tetragonal MgAg2GeS4 (space group I-4, No. 82)
functional: DFT-r2SCAN
ΔHf: -0.66 eV atom⁻¹

Mo2TiTe6 (space group R-3)
functional: rVV10
ΔHf: -0.22 eV atom⁻¹

orthorhombic InGa2P3 (space group Cmc2_1, No. 36)
functional: DFT-PBEsol
ΔHf: -0.32 eV atom⁻¹

Sr2MnTeO6 (space group I4/m)
functional: DFT-HSE06
remark: not the ground state
ΔHf: -2.17 eV atom⁻¹

tetragonal Mn2RuAl3 (space group P4/mmm, No. 123)
functional: MACE-MPA-0 (machine-learned potential)
ΔHf: -0.42 eV atom⁻¹

Cu2ThBr6 (space group P-31m)
functional: optB88-vdW
ΔHf: -1.33 eV atom⁻¹

monoclinic SnZrS3Se (space group Cm, No. 8)
functional: DFT (LDA)
remark: doubtful: it includes the strain energy of another functional's geometry
ΔHf: -0.97 eV atom⁻¹

hexagonal Pt2B (space group P6_3/mmc, No. 194)
functional: MS-B86bl
ΔHf: -0.18 eV atom⁻¹